Simulation summary

At the r2SCAN+U+rVV10 level, K$_6$VBr$_8$ in Fm-3m, #225 shows a VBM offset between the two spin channels of 1.74 eV and an E$_{CBM}$(opposite spin) − E$_{CBM}$ of 0.22 eV. According to r2SCAN meta-GGA, orthorhombic Ca2AuN in #63 has a Ca 3d projected DOS at the Fermi level (states/eV per Ca atom) of 0.040, an Au 5d projected DOS at the Fermi level (states/eV per Au atom) of 0.010 and a N 2p projected DOS at the Fermi level (states/eV per N atom) of 0.069. According to r2SCAN meta-GGA, Y$_2$ZrAg in P4/mmm, #123 (remark: metallic, and in good metals electrons carry most of the heat) has a B/G ratio of 2.10, a P-wave velocity V$_P$ of 4.15 km s⁻¹, a speed of sound (transverse waves) of 2.24 km s⁻¹, a Debye velocity of 2.50 km s⁻¹, a Θ$_D$ of 252 K and a minimum lattice contribution to the thermal conductivity of 0.55 W m-1 K-1. At the r2SCAN meta-GGA level, Sc$_3$MgO in Pm, #6 shows a distance between the nearest scandium and oxygen atoms of 1.98 Å and a distance between the nearest scandium and magnesium atoms of 3.23 Å. According to r2SCAN meta-GGA, LaPd4Ga2 in P42/mnm has a DOS at E$_F$ of 0.40 per eV per atom. According to r2SCAN+rVV10, RbKReBr$_6$ in P-31c, #163 has a ΔH$_f$ of -1.10 eV/atom. According to r2SCAN meta-GGA, Nb$_4$InC$_3$ in P6$_3$/mmc, #194 has an unscreened free-carrier plasma energy ħω_p of 3.00 eV, a minimum Drude plasma frequency over polarization directions of 1.75 eV, a lowest plasmon energy ħω_pl of 17.62 eV, a solar absorptance at zero transmittance of 44 %, a T$_{vis}$ of a 10 nm film of 13 % and a hyperbolic bandwidth of 0.00 eV. At the r2SCAN meta-GGA level, NdCoH6 in R-3m shows a m* of holes parallel to the (001) plane of 7.6 m₀ and a c-axis hole effective mass of 8.2 m₀.